Formula & Symmetry & Functional & Result \\
\hline
wurtzite MgTe & P63mc & PET-OMat-S (machine-learned potential) & orientation-averaged phonon thermal conductivity at 300 K 12.64 W m⁻¹ K⁻¹; phonon thermal conductivity perpendicular to the c-axis at 300 K 11.99 W m⁻¹ K⁻¹; phonon thermal conductivity along the c-axis at 300 K 13.95 W m⁻¹ K⁻¹; average κL at 300 K (isotopically pure) 13.15 W m⁻¹ K⁻¹ \\
HgSnS2 & R-3m & HSE & atomic volume 22.5 Å³ per atom \\
Ca2ZnGa3Al4 & P-4m2 & r2SCAN+SOC & DOS within ~0.2 eV of EF 0.172 states/eV per atom \\
Ta2Cu2In & I4/mmm & r²SCAN & mass per unit volume 12.03 g/cm^3; ⟨dNN⟩ 2.758 Å; unit cell dimension a 3.312 Å; unit cell dimension c 15.19 Å; mean distance d_avg of the 13 nearest atoms from the Cu site 2.963 Å \\